DFT results

r2SCAN+rVV10 gives a free-standing (-111) film of 6 cation layers cut from monoclinic (P21/c) HfO2 (with 2 H2O taken up on each face, doped with 2 Y for Hf and 1 O vacancy per 44 Å² cell, dopants in the outermost cation layer) (remark: not checked against measurements; includes a lasting rearrangement of the host) a mean effective coordination number (ECoN) of Y of 6.25, an average bond length d_avg at the Y site of 2.280 Å, a mean Bader charge q_B of yttrium of 2.25 e, a closest Y···Y contact distance of 3.58 Å, a closest Y-to-O-vacancy distance of 3.63 Å and a mean Δ(bond vector) far from dopants of 0.00 Å.
r2SCAN+rVV10 gives a substrate-free Hf0.5Zr0.5O2 film 6 cation layers thick, cut parallel to the (-111) plane of the monoclinic P21/c crystal (Hf and Zr in alternate planes, bare, doped with 1 Y for Hf and 1 interstitial H per 44 Å² cell, dopants in the second cation layer) (remark: not checked against measurements) a mean effective coordination number (ECoN) of Y of 6.8, an average bond length d_avg at the Y site of 2.255 Å, a mean Bader charge q_B of yttrium of 2.24 e, a minimum Y–H distance of 2.68 Å and a mean Δ(bond vector) far from dopants of 0.01 Å.